| Compound | Symmetry | Case | Theory | Remark | Result |
|---|---|---|---|---|---|
| Al3Zr | I4/mmm | Si-for-Zr substitution (Si_{Zr}), D023 structure | DFT-PBEsol | not checked against measurements | formation energy above that of the most favorable Si site, at the Al-rich extreme where the formation energy of a native defect falls to zero 0.19 eV; formation energy above that of the most favorable Si site, at the Zr-rich extreme where the formation energy of a native defect falls to zero 3.66 eV; formation energy above that of the most favorable Si site, for chemical potentials at the middle of their allowed range 1.92 eV |
| gas-phase reaction Hf(OMe)4(OH2) → Hf(OMe)4 + H2O | - | - | a collision-limit estimate on ωB97M(2)//PBE0-D3(BJ) | not checked against measurements; at the collision or kT/h limit | upper bound on log10(k∞/s⁻¹) at 400 °C 13.1 |
| F on Se's site in free-standing monolayer 1T-PtSe2 | - | - | rev-vdW-DF2 | - | ground-state charge for electron chemical potential at midgap 0.00 e |
| the gas-phase dissociative ionization e⁻ + AlPhCl → AlCl⁺ + Ph + 2 e⁻ | - | - | ωB97M-V//ωB97X-D3(BJ) | not checked against measurements | thermochemical threshold at 0 K 11.03 eV |
| TiS3 (monolayer, free-standing), defect: V_Ti | - | - | r2SCAN+rVV10 | the same atoms are lower as another defect; not checked against measurements | formation energy in the 0 charge state from hcp Ti 6.62 eV; neutral-state formation energy at the Ti-rich chemical potential limit 6.62 eV; neutral-state formation energy at the S-rich chemical potential limit 2.15 eV |
| reaction step Ta(NH3)I3(ad) → Ta(NH2)(HI)I2(ad) over ε-TaN(10-11) with nitrogen termination | - | - | optB88-vdW//rev-vdW-DF2 | this method puts whole depositions too far uphill | reaction energy with each species adsorbed separately 1.40 eV |
| Hf-doped wurtzite Al0.75Sc0.25N with Hf on 6.25% of cation sites and charge-compensating vacancies on 2.08% of cation sites | - | (0001) film at +2% biaxial strain, one quasi-random Al32Sc12Hf3N48 cell, single domain | r2SCAN+rVV10 | not checked against measurements | e31 -0.63 C m⁻²; e15 -0.09 C m⁻²; clamped-film piezoelectric coefficient e31,f -3.05 C m⁻² |
| anatase TiO2 | - | F-for-O substitution (F_{O}), charge +1, atom: O with 3 Ti at 1.82 to 2.03 Å, 3.8 Å from the defect | DFT (r2SCAN) | - | net Bader charge on O in the ground state -1.14 e; change in O Bader charge relative to the perfect crystal 0.02 e |
| a-InGaZnO (In:Ga:Zn = 10:1:1) | - | In atom (bonded to 5 O at 2.05 to 2.20 Å), defect-free, quenched sample 1 | LAK on r2SCAN geometries | such values missed their lab check, which had only other elements; a learned potential made the glass | ¹¹⁵In NMR quadrupolar coupling parameter C_Q -164 MHz |
| amorphous In-Ga-O with In:Ga = 1:2 | - | O atom (bonded to 1 In and 2 Ga; 2.41 Å from the defect) at interstitial H (charge +1; as a hydroxyl; nearest metals Ga at 2.4 Å, Ga at 2.4 Å, Ga at 2.7 Å, Ga at 2.8 Å and Ga at 3.0 Å) | DFT (r2SCAN) | not checked against measurements; a learned potential made the glass; includes a lasting rearrangement of the glass; without the cell's charged background, about 0.2 eV higher per unit of positive charge; with the core hole its sign may differ | O 1s binding energy shift in the initial-state approximation, relative to the O mean in the pristine film -0.13 eV; initial-state oxygen 1s core-electron binding energy minus that of the same atom without the defect 0.34 eV |
| clean Rh(111) surface | - | C atom (bonded to 3 H and Al, and to Rh of the surface; one of 2 alike) of intact adsorbed AlMe3, coverage 1.01 per nm² | r2SCAN ΔSCF on r2SCAN+rVV10 geometries | not checked against measurements | C 1s CLS (reference: C bonded to 3 H and Al in TMAl gas, WF of the adsorbate-free surface added) -0.68 eV; initial-state part of the C 1s shift (relative to C bonded to 3 H and Al in gaseous AlMe3, after adding the adsorbate-free surface's work function) 2.38 eV; final-state (screening) part of the C 1s shift (relative to C bonded to 3 H and Al in gaseous AlMe3, after adding the adsorbate-free surface's work function) -3.06 eV |
| B- and P-doped silica glass with B:P:Si = 3:2:14 (simulated as Si28B6P4O75) | - | reaction B-O + HF → B-F + H-O of one molecule with one B-O bond, at one 1.36 Å bond picked for a low transition state, with the attacked B bonded to 3 O, and the leaving O to 1 B and 1 Si at an angle of 139° to the bond, with the molecule beside it, before it reacts | r2SCAN+rVV10 | the glass is a bond-switching model | net Bader charge of the boron atom under attack 2.44 e; Bader charge on the leaving O atom -1.63 e; atoms-in-molecules (AIM) net charge of the molecule's fluorine -0.81 e; q_Bader(transferred H) 0.76 e |
| β-Ga2O3 | C2/m | vacancy of O next to a vacancy of O, on the O site with 3 Ga neighbours at a mean 1.91 Å and the O site with 3 Ga neighbours at a mean 1.87 Å, net spin 1 μB at charge +3 and 0 μB at charge +2, in a metastable form at charge +3 | HISS | one charge is never the lowest (negative U); the pair isn't bound at some charges; such values missed their lab check | vertical emission energy for radiative capture of an electron by the defect in charge state +3 2.17 eV; E_opt (vertical), electron photoionization to the conduction band from charge +2 5.37 eV |
| free-standing (100) slab of polar orthorhombic (Pca21) Hf0.5Zr0.5O2 with 6 cation layers | - | polar axis c, Hf and Zr in alternate planes, at -3% biaxial strain, bare | r2SCAN+rVV10 | not checked against measurements | mean bond distance from O to its 2 nearest-neighbor cations at the surface the polarization points away from 2.00 Å; average Bader charge of O bonded to 2 cations at the negative polar face -1.26 e; mean bond distance from O to its 3 nearest-neighbor cations at the surface the polarization points away from 2.05 Å; average Bader charge of O bonded to 3 cations at the negative polar face -1.29 e; mean bond distance from O to its 4 nearest-neighbor cations at the surface the polarization points away from 2.20 Å; average Bader charge of O bonded to 4 cations at the negative polar face -1.34 e |
| amorphous In-Zn oxide (In:Zn = 5:1) | - | O vacancy (charge +1; the missing O was bonded to 3 In; nearest metals In at 2.3 Å, In at 2.4 Å, In at 2.8 Å, In at 3.0 Å and In at 3.2 Å) | HSE06 on r2SCAN geometries | not checked against measurements; a learned potential made the glass; it may ionize in a larger cell; this form is never the stable one in HSE06 | standard deviation σ of the entire In, Ga and H hyperfine pattern in ESR 463.2 mT; residual In, Ga and H hyperfine-induced ESR width without the dominant nucleus (SD of the full spectrum about its centre) 39.6 mT; normalized participation ratio of the spin density (~170-atom cell) 0.042 |
| appearance of H⁺ from gaseous SiH2BrI under electron impact (co-products: SiHBrI + 2 e⁻) | - | - | PBE0-D3(BJ)//ωB97X-D3(BJ) | not checked against measurements | thermochemical threshold at 0 K 17.17 eV |